compound  symmetry  case  functional  cutoff frequency for 50% of the phonon heat transport in 100 nm grains [cm^-1]  cutoff frequency for 90% of the phonon heat transport in 100 nm grains [cm^-1]
1T-VCl2  -  at 600 K  r²SCAN+U+rVV10  84  143
LuInO3  P6_3cm  at 300 K  DFT-r2SCAN  70  152
Sr2CaO3  Fddd  at 300 K  DFT-r2SCAN  77  176
VN  I4_1md  at 300 K  DFT-r2SCAN  285  420
jeremejevite Al6(BO3)5F3  -  at 300 K  DFT-r2SCAN  135  332
Nb2Pd3Se8  Pbam  at 300 K  DFT-r2SCAN  57  114
Li3GdSb2  P-3m1  at 300 K  DFT-r2SCAN  56  98
InAlRuO6  P-31c  at 300 K  DFT-r2SCAN  98  226
β-Li5AlO4  -  at 600 K  DFT-r2SCAN  125  339
SrCaLaSbO6  Pc  at 300 K  DFT-r2SCAN  62  162
SrAlSiN3  P2_1  at 600 K  DFT-r2SCAN  108  512
YNbRh2Bi2  Pmn21  at 600 K  DFT-r2SCAN  53  95
Sr4PdO6  R-3c  at 600 K  DFT-r2SCAN  75  228
Cu2ZnHfS4  I-42m  at 300 K  DFT-r2SCAN  45  88
monoclinic Ba2CoSi2O7  -  at 300 K  r²SCAN+U  56  213
CuSc5S8  F-43m  at 600 K  DFT-r2SCAN  54  153
La3SiN4F  Pnma  at 600 K  DFT-r2SCAN  61  417
NbCoGe  F-43m  at 300 K  DFT-r2SCAN  154  228
LaBiO3  Pnma  at 300 K  DFT-r2SCAN  64  226
Ta2Ir2InSb  I-42d  at 300 K  DFT-r2SCAN  84  143
BaCaPb  Pnma  at 600 K  DFT-r2SCAN  36  57
Ba5B4TeO14  P4/mnc  at 300 K  DFT-r2SCAN  52  304
Mg3Al2N4  C2/c  at 300 K  DFT-r2SCAN  127  347
γ-GeSe  P6_3mc  at 300 K  r²SCAN+rVV10  63  110